At the HSE06 level, a thin (100)-oriented layer of CrP (thickness of about 9 Å, with substitution of the outermost Cr by V) shows a total magnetic moment per atom of 0.58 μB per atom. According to WC, a neutral Hf(i) center in ordered Sc7Hf0.5Ti0.5 (space group Amm2, #38) (relative to the pure elements, supercell of 32 atoms) (remark: doubtful: it includes the strain energy of another functional's geometry) has an energy of formation of 1.38 eV. At the r2SCAN level, HfTi2SiO8 (space group Imm2, #44) shows a unit-cell edge length a of 6.419 Å, a lattice parameter b of 6.461 Å and a cell parameter along the c axis of 5.935 Å. At the r2SCAN level, Ni2AgSn (space group Ama2, #40) shows an enthalpy of formation of 0.08 eV per atom. According to rVV10, a neutral Ta(Mo) center (next to 1 S and 5 Se) in TaMo2S3Se3 (space group Cm, #8) (27-atom simulation cell) has a mean density of states in a window of roughly ±0.4 eV centred on E_F of 0.460 states/eV per atom. At the r2SCAN level, ordered Ta0.75Nb0.25AsSe (space group C2, #5) shows a volumetric mass density of 9.136 g/cm³, a mean nearest-neighbour (NN) spacing of 2.641 Å, a unit-cell edge length a of 6.287 Å, a lattice parameter b of 12.25 Å, a cell parameter along the c axis of 6.287 Å and a conventional unit cell angle β of 110.1 deg. According to HSE06, the (100) surface plane of CaPtGeSi2 (space group I4mm, #107) (6.4 Å thin film) (remark: doubtful: it includes the strain energy of another functional's geometry) has a specific surface energy of 0.97 J/m^2. At the r2SCAN level, ZrCo2Zn (space group P4/mmm, #123) shows a unit-cell edge length a of 4.028 Å and a cell parameter along the c axis of 3.288 Å. At the r2SCAN+rVV10 level, a Si(N) center (site 2 of 3) in wurtzite-derived Zn3MoN4 (1 of 16 replaced) shows a net spin magnetization integrated over the cell of 1 μ_B and a maximum site-projected spin moment of 0.178 μ_B. At the vdW-DF-C09 level, a thin (001)-oriented layer of FeRh2Al8 (ca. 11 Å thick, in the ordered crystal's own setting, outermost Al sites occupied by In) shows an electron work function of 4.20 eV. At the HSE06 level, BaCuBiSe3 (space group P21/m) shows a calculated bandgap energy of 1.47 eV. At the r2SCAN level, MgV2O4 (space group I41/amd) (remark: not the ground state) shows a unit-cell edge length a of 5.932 Å and a cell parameter along the c axis of 8.394 Å. At the rev-vdW-DF2 level, the (10-10) surface plane of Ti3Ir2Zn3 (space group P-62m, #189) (6.0 Å thin film) shows an electron work function of 4.29 eV. At the r2SCAN+SOC level, V7Pt (space group I4/mmm, #139) shows a mean density of states in a window of roughly ±0.2 eV centred on E_F of 0.704 states/eV per atom. According to AM05, Lu5Tl3 (space group P63/mcm, #193) has a mean density of states in a window of roughly ±0.4 eV centred on E_F of 0.995 states/eV per atom. According to r2SCAN, the (110) surface of HfTi4C2N3 (space group I4mm) (6.5 Å film) has a mean density of states in a window of roughly ±0.2 eV centred on E_F of 0.267 states/eV per atom. At the WC level, MoCr (space group Fd-3m, #227) (remark: doubtful: it includes the strain energy of another functional's geometry) shows an enthalpy of formation of 0.11 eV per atom. According to vdW-DF3-opt2, a thin (110)-oriented layer of Sr3Pd2Ge4 (thickness t ≈ 8 Å (ordered-cell indices)) has a calculated bandgap energy of 0.00 eV. At the r2SCAN level, the (0001) surface plane of Au3Ag (space group P63/mmc, #194) (4.8 Å thin film) (remark: doubtful) shows an electron work function of 5.23 eV. At the MACE-MPA-0 (machine-learned potential) level, a neutral V(Na) center (site 2 of 2) in Na2AgTlF6 (space group R3, #146) (relative to the pure elements, supercell of 30 atoms) shows an energy of formation of 4.34 eV. According to rev-vdW-DF2, Bi2TeSeS (space group C2/m, #12) has a volume of 29.9 Å³ per atom. At the WC level, the (010) surface of Sr2HfBiO6 (space group P21/c) (6.0 Å film) (remark: doubtful: a missing or small moment may come from starting with too little spin, or none) shows a mean density of states in a window of roughly ±0.2 eV centred on E_F of 0.395 states/eV per atom. At the PBEsol level, AgAl3As2Se2 (space group P-4m2) shows an enthalpy of formation of -0.49 eV per atom. According to PET-OMat-S (machine-learned potential), Y5LuRu4Ni2 (space group I4/mmm, #139) has a B_0 of 100 GPa.